Simulation summary

We ran r²SCAN+rVV10 on NbTaCS2 (P3m1) and found that its average partial charge on tantalum by Bader partitioning is 1.96 e, its average partial charge on niobium by Bader partitioning is 1.78 e, its average partial charge on carbon by Bader partitioning is -1.97 e and its average partial charge on sulfur by Bader partitioning is -0.89 e.
We ran r²SCAN on Ca2AsH (P4/nmm) and found that its number of electrons in occupied 4s states per As atom is 1.8, its DOS-weighted average of E − E_VBM over occupied As 4s states is -9.59 eV, its number of electrons in occupied 4p states per As atom is 5.0, its DOS-weighted average of E − E_VBM over occupied As 4p states is -1.42 eV, its number of electrons in occupied 1s states per H atom is 1.6 and its DOS-weighted average of E − E_VBM over occupied H 1s states is -4.40 eV.
We ran r²SCAN on KScH2As2O8 (C2/c) and found that its second-order elastic constant C11 is 48.1 GPa, its second-order elastic constant C12 is 46.3 GPa, its second-order elastic constant C13 is 21.8 GPa, its second-order elastic constant C22 is 128 GPa, its second-order elastic constant C23 is 35.2 GPa and its second-order elastic constant C33 is 116 GPa.
When C24H42As2Cl2Pt (P-1) is calculated with r²SCAN+rVV10, the second-order elastic constant C11 is 18.8 GPa, the second-order elastic constant C12 is 9.7 GPa, the second-order elastic constant C13 is 11.2 GPa, the second-order elastic constant C22 is 17.8 GPa, the second-order elastic constant C23 is 7.9 GPa and the second-order elastic constant C33 is 16.2 GPa.
We ran r²SCAN on SnZn3 (P-1) and found that its number of electrons in occupied 3d states per Zn atom is 10, its occupied Zn 3d band center relative to the Fermi level is -7.85 eV, its number of electrons in occupied 5s states per Sn atom is 1.8, its occupied Sn 5s band center relative to the Fermi level is -7.40 eV, its number of electrons in occupied 5p states per Sn atom is 3.6 and its occupied Sn 5p band center relative to the Fermi level is -3.25 eV.
We ran r²SCAN+rVV10 on Tl2AgSn3S8 (R3m) and found that its shortest Sn–S distance is 2.55 angstrom, its shortest Ag–S distance is 2.60 angstrom and its shortest Tl–S distance is 2.98 angstrom.
When Ni4MgB (P6/mmm) is calculated with r²SCAN, the number of electrons in occupied 3d states per Ni atom is 8.9, the occupied Ni 3d band center relative to the Fermi level is -1.96 eV, the number of electrons in occupied 2p states per B atom is 2.8 and the occupied B 2p band center relative to the Fermi level is -4.72 eV.
We ran r²SCAN+rVV10 on AgTlCsTe2 (C2/m) and found that its Vzz(Ag) is 6.79 ×10²¹ V/m² and its (Vxx − Vyy)/Vzz at the Ag site is 0.35.
When Y2AsSe (I41/amd) is calculated with r²SCAN, the calculated bandgap is 0.0 eV.
When Zr2MnTl2Se6 (C2/m) is calculated with r²SCAN+rVV10, the magnetic moment is 0.0 μ_B/atom.
We ran r²SCAN on La6AsO12 (R-3) and found that its Vzz(La) is -20.1 ×10²¹ V/m², its (Vxx − Vyy)/Vzz at the La site is 0.52, its magnitude of e²qQ/h at the La site is 100 MHz, its La NQR frequency ν_NQR (highest line) is 20.8 MHz, its Vzz(As) is 1.50 ×10²¹ V/m² and its (Vxx − Vyy)/Vzz at the As site is 0.00.
When La2NiGe2 (C2/m) is calculated with r²SCAN, the average Bader volume of La is 24.1 Å^3, the average Bader volume of Ni is 17.0 Å^3 and the average Bader volume of Ge is 24.8 Å^3.
When Mn2NiBi3O9 (C2/c) is calculated with r²SCAN+U, the average partial charge on bismuth by Bader partitioning is 1.97 e, the average partial charge on nickel by Bader partitioning is 1.35 e, the average partial charge on manganese by Bader partitioning is 1.89 e and the average partial charge on oxygen by Bader partitioning is -1.23 e.
When SnIn2Ag8 (C2/m) is calculated with r²SCAN, the interband ε2 at 3 eV is 7.6 and the interband ε2 at 5 eV is 3.7.
When Ni14MnCr (P4/mmm) is calculated with r²SCAN, the average partial charge on chromium by Bader partitioning is 0.81 e, the average partial charge on manganese by Bader partitioning is 0.70 e and the average partial charge on nickel by Bader partitioning is -0.11 e.
When Sn3PtPd4Ba2 (P-4m2) is calculated with r²SCAN, the mean atomic volume is 24 Å³/atom.